Simulation summary

r2SCAN with half a core hole predicts that the O atom (of those within 4 Å) whose 1s level changes most at an O vacancy (charge 0) in amorphous oxide with a metal composition of In:Ga:Zn = 2:1:1 (remark: such values missed their lab check; a learned potential made the glass; some sites may ionize in a larger cell; some sites include a lasting rearrangement of the glass) has a scatter (1σ) of the shift of the centroid of the O K-edge absorption (over 33 sites) of 0.22 eV, a shift of the centroid of the O K-edge absorption (relative to the same atom without the defect, mean over the 4 sites where it's bonded to 2 In and 1 Ga) of 0.08 eV, a shift of the centroid of the O K-edge absorption (relative to the same atom without the defect, mean over the 6 sites where it's bonded to 2 In, 1 Ga and 1 Zn) of -0.21 eV, a shift of the centroid of the O K-edge absorption (relative to the same atom without the defect, mean over the 3 sites where it's bonded to 3 In) of -0.07 eV and a shift of the centroid of the O K-edge absorption (relative to the same atom without the defect, mean over the 3 sites where it's bonded to 3 In and 1 Zn) of -0.33 eV. LAK with a full core hole on r2SCAN geometries gives a hydroxyl's O at interstitial H (charge +1) in amorphous In-Zn oxide (In:Zn = 2:1) (remark: such values missed their lab check; a learned potential made the glass; some sites aren't minima in HSE06; some sites include a lasting rearrangement of the glass) a scatter (1σ) of the shift of the centroid of the O K-edge absorption (over 32 sites) of 0.22 eV, a shift of the centroid of the O K-edge absorption (relative to the same atom without the defect, mean over the 5 sites where it's bonded to 2 In) of 1.03 eV, a shift of the centroid of the O K-edge absorption (relative to the same atom without the defect, mean over the 10 sites where it's bonded to 2 In and 1 Zn) of 1.10 eV, a shift of the centroid of the O K-edge absorption (relative to the same atom without the defect, mean over the 10 sites where it's bonded to 3 In) of 0.99 eV, a shift of the centroid of the O K-edge absorption (relative to the same atom without the defect, mean over the 3 sites where it's bonded to 1 In and 1 Zn) of 1.25 eV and a shift of the centroid of the O K-edge absorption (relative to the same atom without the defect, mean over the 4 sites where it's bonded to 1 In and 2 Zn) of 0.86 eV. LAK with a full core hole on r2SCAN geometries predicts that the O atom (of those within 4 Å) whose 1s level changes most at an O vacancy (charge +2) in amorphous In-Zn oxide (In:Zn = 1:5) (remark: such values missed their lab check; a learned potential made the glass; some sites aren't minima in HSE06; some sites include a lasting rearrangement of the glass) has a scatter (1σ) of the shift of the centroid of the O K-edge absorption (over 25 sites) of 0.26 eV, a shift of the centroid of the O K-edge absorption (relative to the same atom without the defect, mean over the 3 sites where it's bonded to 2 In and 2 Zn) of -0.22 eV, a shift of the centroid of the O K-edge absorption (relative to the same atom without the defect, mean over the 11 sites where it's bonded to 1 In and 3 Zn) of -0.08 eV and a shift of the centroid of the O K-edge absorption (relative to the same atom without the defect, mean over the 9 sites where it's bonded to 4 Zn) of -0.09 eV. r2SCAN with half a core hole gives the O atom (of those within 4 Å) whose 1s level changes most at an O vacancy (charge 0) in amorphous oxide with a metal composition of In:Ga:Zn = 1:4:1 (remark: such values missed their lab check; a learned potential made the glass; some sites may ionize in a larger cell; some sites include a lasting rearrangement of the glass) a scatter (1σ) of the shift of the centroid of the O K-edge absorption (over 32 sites) of 0.24 eV, a shift of the centroid of the O K-edge absorption (relative to the same atom without the defect, mean over the 8 sites where it's bonded to 3 Ga) of -0.02 eV, a shift of the centroid of the O K-edge absorption (relative to the same atom without the defect, mean over the 8 sites where it's bonded to 1 In and 2 Ga) of -0.29 eV and a shift of the centroid of the O K-edge absorption (relative to the same atom without the defect, mean over the 3 sites where it's bonded to 1 In, 1 Ga and 1 Zn) of -0.03 eV.